Computed values

Formula  Case  Functional  Remark  Al 2p3/2 relative binding energy (substrate line set to zero) [eV]
pristine (0001) facet of α-phase Al2O3  surface Al atom (bonded to 3 O, and to Cl of the adsorbate; 0.2 Å above the adsorbate-free surface's top heavy atom; one of 2 alike) beside intact adsorbed Si2Cl6, coverage 0.73 × 10¹⁴ cm⁻²  PBEsol ΔSCF on r²SCAN+rVV10 geometries  its lab check passed, but had no case like this; at best metastable, as a reacted form is lower  0.21